First-principles data

Crystal, Space group, Case, Method, Ionization energy [eV], observed
Hf3 La4 O12, #148, (0001) slab, DFT-r2SCAN, 5.6, -
Al1 Li1 P2 Se6, #163, (0001) slab, r2SCAN+rVV10, 6.2, -
hexagonal YGaO3, #185, (11-20) slab, DFT-r2SCAN, 6.1, -
NiAs2S4, P21/c, "(100) surface, no spin", r2SCAN+rVV10, 5.3, -
Bi1 Y1, #187, (11-22) slab, DFT-r2SCAN, 4.3, -
Ag2 Au1 Rh1 S4, #55, (100) slab, DFT-r2SCAN, 5.5, -
type-II clathrate Si, -, (111) slab, DFT-r2SCAN, 4.7, "Si (phase not stated): ionisation energy = 5.35 eV (single crystal, (111) face, clean surface, surface-state emission subtracted, total photoemission yield)"
Fe1 K1 S2, #12, (20-1) slab, DFT-r2SCAN, 4.6, -
O10 Sn3 Ti2, #35, (010) slab, DFT-r2SCAN, 7.8, -
SrMg2O3, Immm, (010) surface, DFT-r2SCAN, 4.5, -
As1 Ga1 Ge1, #92, (001) slab, DFT-r2SCAN, 5.0, -
chalcopyrite CdGeAs2, -, (110) slab, DFT-r2SCAN, 5.2, -
In1 O6 Sb1 Sn1, #102, (110) slab, DFT-r2SCAN, 7.4, -
La1 Se1 Te1 Tl1, #216, (100) slab, DFT-r2SCAN, 4.6, -
PdS2, Pnnm, (010) surface, DFT-r2SCAN, 5.2, -
Ca1 Li2 S4 Si4, #164, (0001) slab, r2SCAN+rVV10, 3.6, -
B2 Mg1 O6 Sn1, #148, (10-14) slab, DFT-r2SCAN, 7.1, -
As1 Cu1 Mg1, #120, (001) slab, DFT-r2SCAN, 4.1, -
Na4HgP2, R-3m, (0001) surface, r2SCAN+rVV10, 3.2, -
Ba2 Sn1, #62, (001) slab, r2SCAN+rVV10, 2.3, -
Na1 S1 Tl1, #62, (001) slab, DFT-PBEsol, 3.9, -
Bi1 Rh1 Se1, #61, (001) slab, r2SCAN+rVV10, 5.3, -
thortveitite-type Sc2Ge2O7, -, (110) slab, r2SCAN+rVV10, 7.7, -
Be1 Te2 Zn1, #33, (010) slab, DFT-r2SCAN, 5.5, -